| compound | space group | system | theory | result |
|---|---|---|---|---|
| Ta<sub>2</sub>MoSi<sub>2</sub>C<sub>5</sub> | P3m1, no. 156 | niobium incorporated on the tantalum sublattice (site 1 of 2), 25% Nb | HSE12 | electronic DOS in a window of about ±0.4 eV centered on the Fermi energy 0.289 states/eV per atom |
| ordered Cd<sub>0.5</sub>Zn<sub>0.5</sub>Se<sub>0.5</sub>Te<sub>0.5</sub> | I2<sub>1</sub>2<sub>1</sub>2<sub>1</sub>, no. 24 | neutral tellurium vacancy (site 1 of 2), 32-atom cell | HSE06 | calculated max. energy gap near E<sub>F</sub> 1.687 eV; calculated E<sub>gap</sub> (HOMO-LUMO) 1.687 eV |